Simulation summary

Crystal & Space group & Case & Functional & Result \\
\hline
AlIn3O4 & Amm2 & - & DFT-r2SCAN & mass per unit volume 5.382 g/cc; mean nearest-neighbour distance 2.010 Å; unit-cell parameter a 5.370 Å; b 5.361 Å; lattice constant c 9.332 Å; mean interatomic distance between indium and its 4 nearest neighbouring atoms 2.214 Å \\
BaPtGe3 & I4mm & (100) surface, 6.8 Å film & DFT-r2SCAN & surface energy σ 0.78 J m⁻² \\
Cu3Si2 & R-3m & (10-11) surface, 6.9 Å film & PET-OMat-S (machine-learned potential) & surface energy σ 1.10 J m⁻² \\
tetragonal Co2CuAl4(1 0 1) surface & I4/mmm & d_slab = 11.0 Å & DFT-r2SCAN & computed Eg 0.00 eV \\